| Formula | Symmetry | Case | Functional | Orientationally averaged effective hole mass (harmonic average) [m0] |
|---|---|---|---|---|
| AlAs$_{6}$Ga$_{4}$In | R3, no. 146 | lattice fixed to that of InGa$_{4}$AlP$_{6}$ | PBEsol | 0.186 |